Simulation summary

PtPd5Ba5 [Amm2] was studied in r2SCAN meta-GGA, where its cell volume per atom equals 29.1 Å3/atom.